First-principles data

[hybrid DFT (HSE06)] BaVO3 [Pm-3m]: n-type DOS effective mass = 0.54 m_0, conduction band effective density of states Nc at 300 K = 9.9e+18 cm^-3, effective mass of a hole (m*h) = 1.5 m_0, mdh* = 0.94 m_0, effective density of states in the valence band at 300 K = 2.3e+19 cm^-3
[r²SCAN+U] PbMo(BO3)2 [R-3, No. 148]: n-type DOS effective mass = 3.0 m_0, conduction band effective density of states Nc at 300 K = 1.3e+20 cm^-3, spacing of the two lowest conduction bands in the spin channel of the CBM = 3.11 eV, separation between the spin-up and spin-down conduction band minima = 1.19 eV, effective mass of a hole (m*h) = 1.8 m_0, mdh* = 4.3 m_0
[r²SCAN+rVV10] NpI3Cl [Cmcm, No. 63]: n-type DOS effective mass = 16 m_0, conduction band effective density of states Nc at 300 K = 1.6e+21 cm^-3, spacing of the two lowest conduction bands in the spin channel of the CBM = 0.00 eV, effective mass of a hole (m*h) = 2.8 m_0, mdh* = 4.4 m_0, effective density of states in the valence band at 300 K = 2.3e+20 cm^-3
[DFT (r2SCAN)] Zr2OS3 [C2/m, No. 12]: n-type DOS effective mass = 3.2 m_0, conduction band effective density of states Nc at 300 K = 1.4e+20 cm^-3, spacing of the two lowest CBs = 0.11 eV, effective mass of a hole (m*h) = 0.70 m_0, mdh* = 0.89 m_0, effective density of states in the valence band at 300 K = 2.1e+19 cm^-3
[r²SCAN+U] AlNbVO6 [P4_2nm, No. 102]: n-type DOS effective mass = 15 m_0, conduction band effective density of states Nc at 300 K = 1.5e+21 cm^-3, spacing of the two lowest conduction bands in the spin channel of the CBM = 0.06 eV, effective mass of a hole (m*h) = 6.3 m_0, mdh* = 11 m_0, effective density of states in the valence band at 300 K = 9.2e+20 cm^-3
[r²SCAN+rVV10] In2HfI6 [R-3, No. 148]: n-type DOS effective mass = 4.3 m_0, conduction band effective density of states Nc at 300 K = 2.2e+20 cm^-3, spacing of the two lowest CBs = 0.00 eV, effective mass of a hole (m*h) = 1.1 m_0, mdh* = 4.8 m_0, effective density of states in the valence band at 300 K = 2.6e+20 cm^-3
[DFT (r2SCAN)] Ca2MgAsP [Cmc21]: n-type DOS effective mass = 0.57 m_0, conduction band effective density of states Nc at 300 K = 1.1e+19 cm^-3, spacing of the two lowest CBs = 0.86 eV, effective mass of a hole (m*h) = 1.3 m_0, mdh* = 1.6 m_0, effective density of states in the valence band at 300 K = 5e+19 cm^-3
[DFT (r2SCAN)] La2Cu2O5 [P4_2/m, No. 84]: n-type DOS effective mass = 7.5 m_0, conduction band effective density of states Nc at 300 K = 5.1e+20 cm^-3, spacing of the two lowest conduction bands in the spin channel of the CBM = 0.10 eV, effective mass of a hole (m*h) = 16 m_0, mdh* = 12 m_0, effective density of states in the valence band at 300 K = 1.1e+21 cm^-3
[r²SCAN+rVV10] Rb2Tl2SnCl6 [C2/m]: n-type DOS effective mass = 0.77 m_0, conduction band effective density of states Nc at 300 K = 1.7e+19 cm^-3, spacing of the two lowest CBs = 0.60 eV, effective mass of a hole (m*h) = 2.1 m_0, mdh* = 5.3 m_0, effective density of states in the valence band at 300 K = 3.1e+20 cm^-3
[DFT (r2SCAN)] Tm(SeO3)Cl [Pnma]: n-type DOS effective mass = 12 m_0, conduction band effective density of states Nc at 300 K = 9.8e+20 cm^-3, spacing of the two lowest CBs = 0.00 eV, effective mass of a hole (m*h) = 3.6 m_0, mdh* = 6.9 m_0, effective density of states in the valence band at 300 K = 4.5e+20 cm^-3
[r²SCAN+U] ZnFeSiO4·H2O [Cc]: n-type DOS effective mass = 0.43 m_0, conduction band effective density of states Nc at 300 K = 7e+18 cm^-3, spacing of the two lowest conduction bands in the spin channel of the CBM = 0.95 eV, effective mass of a hole (m*h) = 21 m_0, mdh* = 15 m_0, effective density of states in the valence band at 300 K = 1.4e+21 cm^-3
[DFT (r2SCAN)] Ba2AcIrO6 [C2/m, No. 12]: n-type DOS effective mass = 3.4 m_0, conduction band effective density of states Nc at 300 K = 1.6e+20 cm^-3, spacing of the two lowest conduction bands in the spin channel of the CBM = 0.03 eV, effective mass of a hole (m*h) = 3.1 m_0, mdh* = 3.6 m_0, effective density of states in the valence band at 300 K = 1.7e+20 cm^-3
[r²SCAN+rVV10] RbTb2Ag3Te5 [Cmcm, No. 63]: n-type DOS effective mass = 0.64 m_0, conduction band effective density of states Nc at 300 K = 1.3e+19 cm^-3, spacing of the two lowest CBs = 0.01 eV, effective mass of a hole (m*h) = 0.37 m_0, mdh* = 0.50 m_0, effective density of states in the valence band at 300 K = 8.7e+18 cm^-3
[r²SCAN+rVV10] Na3CeU2Se6 [C2/m]: n-type DOS effective mass = 0.61 m_0, conduction band effective density of states Nc at 300 K = 1.2e+19 cm^-3, spacing of the two lowest conduction bands in the spin channel of the CBM = 0.32 eV, separation between the spin-up and spin-down conduction band minima = 0.44 eV, effective mass of a hole (m*h) = 2.9 m_0, mdh* = 7.6 m_0
[DFT (r2SCAN)] KDySiS4 [P2_1, No. 4]: n-type DOS effective mass = 2.3 m_0, conduction band effective density of states Nc at 300 K = 8.8e+19 cm^-3, spacing of the two lowest CBs = 0.39 eV, effective mass of a hole (m*h) = 2.0 m_0, mdh* = 3.7 m_0, effective density of states in the valence band at 300 K = 1.8e+20 cm^-3
[DFT (r2SCAN)] ScNbSi2O8 [I-4m2, No. 119]: n-type DOS effective mass = 5.6 m_0, conduction band effective density of states Nc at 300 K = 3.3e+20 cm^-3, spacing of the two lowest CBs = 1.00 eV, effective mass of a hole (m*h) = 2.5 m_0, mdh* = 3.5 m_0, effective density of states in the valence band at 300 K = 1.7e+20 cm^-3
[r²SCAN+U] InVCl2F [P4/mmm]: n-type DOS effective mass = 0.30 m_0, conduction band effective density of states Nc at 300 K = 4.1e+18 cm^-3, spacing of the two lowest conduction bands in the spin channel of the CBM = 0.98 eV, effective mass of a hole (m*h) = 9.6 m_0, mdh* = 19 m_0, effective density of states in the valence band at 300 K = 2.1e+21 cm^-3
[DFT (r2SCAN)] Nd2Zr2O7 [Fd-3m, No. 227]: n-type DOS effective mass = 0.82 m_0, conduction band effective density of states Nc at 300 K = 1.8e+19 cm^-3, spacing of the two lowest CBs = 0.98 eV, effective mass of a hole (m*h) = 1.7 m_0, mdh* = 6.4 m_0, effective density of states in the valence band at 300 K = 4.1e+20 cm^-3
[DFT (r2SCAN)] K2Sr2UO6 [C2/m, No. 12]: n-type DOS effective mass = 41 m_0, conduction band effective density of states Nc at 300 K = 6.6e+21 cm^-3, spacing of the two lowest CBs = 0.71 eV, effective mass of a hole (m*h) = 11 m_0, mdh* = 13 m_0, effective density of states in the valence band at 300 K = 1.2e+21 cm^-3
[DFT (r2SCAN)] TaIrGe [F-43m, No. 216]: n-type DOS effective mass = 0.65 m_0, conduction band effective density of states Nc at 300 K = 1.3e+19 cm^-3, spacing of the two lowest CBs = 0.99 eV, effective mass of a hole (m*h) = 0.72 m_0, mdh* = 3.0 m_0, effective density of states in the valence band at 300 K = 1.3e+20 cm^-3
[DFT (r2SCAN)] Li2Al(CO3)(PO4) [P2_1/m, No. 11]: n-type DOS effective mass = 16 m_0, conduction band effective density of states Nc at 300 K = 1.6e+21 cm^-3, spacing of the two lowest CBs = 0.00 eV, effective mass of a hole (m*h) = 5.5 m_0, mdh* = 7.7 m_0, effective density of states in the valence band at 300 K = 5.4e+20 cm^-3
[r²SCAN+U] Cr2UVO8 [Cmmm]: n-type DOS effective mass = 1.1 m_0, conduction band effective density of states Nc at 300 K = 3e+19 cm^-3, spacing of the two lowest conduction bands in the spin channel of the CBM = 0.30 eV, separation between the spin-up and spin-down conduction band minima = 0.46 eV, effective mass of a hole (m*h) = 2.1 m_0, mdh* = 1.4 m_0
[r²SCAN+rVV10] Ca4AsBr5 [C2/m]: n-type DOS effective mass = 0.84 m_0, conduction band effective density of states Nc at 300 K = 1.9e+19 cm^-3, spacing of the two lowest CBs = 0.75 eV, effective mass of a hole (m*h) = 0.95 m_0, mdh* = 2.2 m_0, effective density of states in the valence band at 300 K = 8e+19 cm^-3
[DFT (r2SCAN)] BiCuSF2 [Cmcm]: n-type DOS effective mass = 0.50 m_0, conduction band effective density of states Nc at 300 K = 8.8e+18 cm^-3, spacing of the two lowest CBs = 0.23 eV, effective mass of a hole (m*h) = 1.1 m_0, mdh* = 1.3 m_0, effective density of states in the valence band at 300 K = 3.7e+19 cm^-3
[DFT (r2SCAN)] Cs2AuF6 [I4/mmm, No. 139]: n-type DOS effective mass = 5.7 m_0, conduction band effective density of states Nc at 300 K = 3.4e+20 cm^-3, spacing of the two lowest conduction bands in the spin channel of the CBM = 0.36 eV, mdh* = 29 m_0, effective density of states in the valence band at 300 K = 3.8e+21 cm^-3, splitting between the top valence band and the next same-spin band = 1.66 eV
[r²SCAN+rVV10] AgBi2US6 [R3, No. 146]: n-type DOS effective mass = 12 m_0, conduction band effective density of states Nc at 300 K = 1.1e+21 cm^-3, spacing of the two lowest conduction bands in the spin channel of the CBM = 0.08 eV, mdh* = 23 m_0, effective density of states in the valence band at 300 K = 2.8e+21 cm^-3, splitting between the top valence band and the next same-spin band = 0.15 eV
[r²SCAN+rVV10] C4H7GaO8 [Ibam, No. 72]: n-type DOS effective mass = 5.5 m_0, conduction band effective density of states Nc at 300 K = 3.2e+20 cm^-3, spacing of the two lowest CBs = 0.01 eV, effective mass of a hole (m*h) = 4.7 m_0, mdh* = 4.1 m_0, effective density of states in the valence band at 300 K = 2.1e+20 cm^-3
[r²SCAN+rVV10] Cm2Se2S [Cmcm, No. 63]: n-type DOS effective mass = 0.34 m_0, conduction band effective density of states Nc at 300 K = 4.9e+18 cm^-3, spacing of the two lowest conduction bands in the spin channel of the CBM = 0.38 eV, separation between the spin-up and spin-down conduction band minima = 0.34 eV, effective mass of a hole (m*h) = 0.43 m_0, mdh* = 0.35 m_0
[r²SCAN+rVV10] Cs2AcNpSe4 [P2/m, No. 10]: n-type DOS effective mass = 0.50 m_0, conduction band effective density of states Nc at 300 K = 8.9e+18 cm^-3, spacing of the two lowest conduction bands in the spin channel of the CBM = 0.05 eV, separation between the spin-up and spin-down conduction band minima = 0.22 eV, effective mass of a hole (m*h) = 0.85 m_0, mdh* = 1.1 m_0
[DFT (r2SCAN)] AgCrSe2 [R3m, No. 160]: n-type DOS effective mass = 0.65 m_0, conduction band effective density of states Nc at 300 K = 1.3e+19 cm^-3, spacing of the two lowest conduction bands in the spin channel of the CBM = 1.58 eV, separation between the spin-up and spin-down conduction band minima = 1.02 eV, effective mass of a hole (m*h) = 2.0 m_0, mdh* = 3.4 m_0
[r²SCAN+rVV10] UI2F [R3m]: n-type DOS effective mass = 0.61 m_0, conduction band effective density of states Nc at 300 K = 1.2e+19 cm^-3, spacing of the two lowest conduction bands in the spin channel of the CBM = 0.64 eV, separation between the spin-up and spin-down conduction band minima = 0.65 eV, effective mass of a hole (m*h) = 6.9 m_0, mdh* = 7.6 m_0
[DFT (r2SCAN)] Bi10Mo3O24 [C2]: n-type DOS effective mass = 4.3 m_0, conduction band effective density of states Nc at 300 K = 2.3e+20 cm^-3, spacing of the two lowest CBs = 0.00 eV, effective mass of a hole (m*h) = 9.2 m_0, mdh* = 11 m_0, effective density of states in the valence band at 300 K = 9.1e+20 cm^-3